First-principles data

crystal, symmetry, system, theory, remark, result
(11-20) rhombohedral CsSbF6 surface, R-3, t_film = 11.3 Å, DFT (LDA), -, E_vac − E_CBM 4.68 eV
monoclinic Hf2ZrSn3N8, C2/m, -, PET-OMat-S (machine-learned potential), -, bulk elastic modulus 173 GPa
(100) tetragonal Ni3AuIn2 surface, I4mm, t_film = 7.8 Å, DFT-PBE, -, "near-Fermi-level density of states (DOS, window half-width ≈ 0.2 eV) 0.734 states/eV per atom"
trigonal Ga3PAsSb, P3m1, -, PET-MAD-S 1.6+D3(BJ) (machine-learned potential), without LO-TO splitting, highest optical phonon frequency at Γ 348 cm-1
tetragonal CoSi2, I4/mmm, "neutral Co interstitial, biaxially strained by -1.2% in the (001) plane, supercell of 24 atoms, silicon-rich", DFT-PBE, -, formation energy 1.12 eV
Sc2BC2, I4/mmm, -, DFT-PBE, -, heat of formation -0.64 eV per atom
orthorhombic Hf2TiCN2, Imm2, "neutral B in an interstitial position, cell size N_atoms = 30", DFT-PBE, -, max. displacement of host atoms 0.574 Å
monoclinic MnPS3, C2/m, -, optB88-vdW, not the ground state; doubtful: it includes the strain energy of another functional's geometry, heat of formation -0.53 eV per atom